DFT results

- 3C-SiC [F-43m], H on C's site, charge +3, no free-carrier scattering, 1e20 defects/cm³: r2SCAN + T-matrix and Boltzmann transport (remark: this method missed its lab check on dopants that give free carriers; the defect's scattering is probably a little low; rough, as an atom is too loosely held to be harmonic) average defect scattering rate of 2 THz phonons from the force-constant difference alone 3.1 ns⁻¹, average defect scattering rate of 3 THz phonons from the force-constant difference alone 320 ns⁻¹, average defect scattering rate of 4 THz phonons from the force-constant difference alone 49 ns⁻¹, average defect scattering rate of 6 THz phonons from the force-constant difference alone 42 ns⁻¹, average defect scattering rate of 8 THz phonons from the force-constant difference alone 140 ns⁻¹, average defect scattering rate of 12 THz phonons from the force-constant difference alone 94 ns⁻¹
- amorphous Ga2O3, O atom (of a hydroxyl; neighbours Ga at 1.97 Å (which has 5 O), Ga at 2.14 Å (5 O), Ga at 2.16 Å (4 O); H at 1.001 Å; 1.0 Å from the defect) at interstitial H (charge -1; as a hydroxyl; nearest metals Ga at 2.6 Å, Ga at 2.6 Å, Ga at 2.8 Å, Ga at 2.8 Å and Ga at 2.9 Å): DFT-r2SCAN (remark: not checked against measurements; a learned potential made the glass; metals trap two of the electrons, and in HSE06 such forms are almost never as stable as charge +1; without the cell's charged background, about 0.2 eV higher per unit of positive charge; with the core hole its sign may differ) initial-state O 1s core-level shift (CLS) from the mean O binding energy in the defect-free film 0.20 eV, change in the atom's initial-state O 1s binding energy on introducing the defect -0.55 eV
- dissociation of adsorbed AlHCl into adsorbed AlCl and H on the Al/Ni-terminated NiAl(110) surface: optB88-vdW//rev-vdW-DF2 (remark: this method puts whole depositions too far uphill) energy of reaction with all species adsorbed separately -0.14 eV
- stepped Si(001)-2x1:H surface, SB steps, rebonded edge structure, reaction Si2H6(g) + H* → Si2H5* + H2(g) (exchange with a surface group; the molecule's Si atom gives one of its own H atoms to the leaving group, and takes the surface's) at a surface Si atom that is rebonded to a step, 4.73 nm² slab cell: transition-state theory on HSE06-D3(BJ)//r2SCAN+rVV10 (remark: not checked against measurements) log10 of the rate in s⁻¹ per unoccupied site for gas-phase reactant at 1 Torr crossing the barrier at 400 °C -8.8, log10 of the rate in s⁻¹ per unoccupied site for gas-phase reactant at 1 Torr crossing the barrier at 600 °C -5.8, log10 of the rate in s⁻¹ per unoccupied site for gas-phase reactant at 1 Torr crossing the barrier at 800 °C -4.0, log10 of the rate in s⁻¹ per unoccupied site for gas-phase reactant at 1 Torr crossing the barrier at 1000 °C -2.6, lg(k/s⁻¹), adsorbed state → TS, at 400 °C -2.2, lg(k/s⁻¹), adsorbed state → TS, at 600 °C 1.5
- zinc-blende ZnSe [F-43m, cubic], Li_i, optimal growth conditions for doping, Li at -1.29 eV on a chemical-potential scale where the pure element is 0: r2SCAN with HSE06 band edges (remark: a lower state may be missing; not checked against measurements) E_form at the VBM (q = +1) -0.88 eV, defect formation energy with EF halfway between the VBM and CBM 0.33 eV
- 5-layer stack of BN in Ab Bc Cb Bc Ca stacking, stacking listed bottom to top, anions in uppercase: HSE06 on r2SCAN+rVV10 geometries (remark: not checked against measurements) calculated VBM–CBM gap 5.47 eV
- InGaZnO4 (amorphous, bare surface), Si atom (bonded to 4 F, and to 2 O of the surface) of intact adsorbed SiF4, adsorption density 0.86 nm⁻²: r2SCAN ΔSCF on r2SCAN+rVV10 geometries (remark: not checked against measurements; one small patch, and a learned potential made the glass) Si 2p3/2 BE shift from Si with 4 bonded F neighbors in SiF4 vapor -2.55 eV, Si 2p3/2 initial-state shift vs. Si bound to 4 F in SiF4(g) -0.24 eV, final-state contribution to the Si 2p3/2 core-level shift relative to Si bonded to 4 F in gas-phase SiF4 -2.31 eV
- ferroelectric orthorhombic (Pca2_1) Hf0.5Zr0.5O2(111) sandwiched between short-circuited Pd(111) electrodes, cation-ordered monodomain film of 6 cation layers, fcc Pd electrodes strained to the film lattice, sharp interfaces, P relative to cubic fluorite, layer index increasing along P: r2SCAN+rVV10 (remark: not checked against measurements) g(EF) for cation layer 1 0.033 per eV per cation, g(EF) for cation layer 2 0.0021 per eV per cation, g(EF) for cation layer 3 0.00011 per eV per cation, g(EF) for cation layer 4 0.00015 per eV per cation, g(EF) for cation layer 5 0.0025 per eV per cation, g(EF) for cation layer 6 0.034 per eV per cation
- reactant complex of the gas-phase ligand exchange Pt(MeCp)(CH3)3 + AlH3 → PtH(MeCp)(CH3)2 + AlH2(CH3), multiplicity = 1: ωB97X-D3(BJ) Al–C separation for the bond created by the reaction 3.41 angstrom, Mayer bond order of the Al–C bond formed in the reaction 0.00
- O in an interstitial site at the commensurate WSi2(110)/TiN(111) interface, WSi2 in its tetragonal form and TiN with N termination, solute coverage 1 atom per 0.71 nm², 4:9 coincidence cell, 0.2° rotation, TiN strained 1.2% and 0.4%: DFT-PBEsol (remark: not checked against measurements; an idealized interface, with no sites tried inside the TiN) minimum segregation energy over all sites, referenced to an interstitial site in bulk WSi2 (negative = attractive) -3.91 eV
- monolayer BN on a polar monolayer of CuBiP2Se6, √7×√7 on 1×1 cells, rotated by 19°, the polar layer strained to fit, the polar layer's dipole towards BN, which lies on its side with the Cu: optB86b-vdW (remark: not checked against measurements) valence-band maximum (VBM) vs. vacuum above the slab -5.516 eV, E_CBM w.r.t. the vacuum above the top surface -4.338 eV
- clean tungsten (110) surface, (cyclopentadienyl)tris(dimethylamido)hafnium adsorbed on a full inhibitor layer of butyl(dimethylamino)dimethylsilane (bound by SiMe2(nBu)(NMe2) → SiC8H20N* + ½ H2; 2.0 per nm²), lateral cell area: 1.48 nm²: rev-vdW-DF2//r2SCAN+rVV10 (remark: not checked against measurements) molecular adsorption energy, E(surface + molecule) − E(surface) − E(molecule) -0.83 eV
- polar orthorhombic (Pca21) HfO2 with Eu on 6.25% of the cation sites and compensating vacancies on 1.56% of the O sites, stress-free, one quasi-random Hf30Eu2O63 cell: DFT-HSE06 (remark: not checked against measurements) arithmetic mean of the Voigt and Reuss bulk moduli 208 GPa, shear modulus (Voigt–Reuss–Hill average) 107 GPa
- Co (cobalt) [Fm-3m, cubic], diffusion of interstitial F, FM order, highest TS for 3D diffusion, CN(F–Co) = 7: RPBE QTAIM atomic charge q(F) -0.74 e, V_Bader(F) 8.0 Å³, local magnetic moment on F 0.12 μB, net magnetic moment change vs. the perfect lattice 0.1 μB
- surface-bound MoCl4 on silicon-terminated Mo3Si(110): detailed balance with unit sticking on RPBE//rev-vdW-DF2 (remark: the same calculation in rev-vdW-DF2 missed its lab check on binding energies) log10 k_des(200 °C) in s⁻¹ 4.1, log10 k_des(300 °C) in s⁻¹ 6.5, log10 k_des(400 °C) in s⁻¹ 8.3
- C dangling bond (backed by three Si, a C adatom over a second-layer C) near the interface of SiO2 on the polar faces of 4H-SiC (model 2), depth 0.4 Å from interface 1 into amorphous SiO2, 4H-SiC Si face (0001): DFT-HSE06 (remark: one site in one model; one charge is only metastable; this method missed its lab check) thermodynamic charge-state transition energy (0/-1) measured from the valence band top of 4H-SiC 3.37 eV